4H-SiC in #186, Ge dopant on a C site, polytype 4H, site C_h, charge state 0, N_def = 1E20 cm^-3 by r²SCAN + T-matrix and Boltzmann transport (remark: this method missed its lab check) => lattice thermal conductivity at 300 K (perpendicular to c) 190 W/(m K), lattice thermal conductivity at 300 K (along c) 169 W/(m K)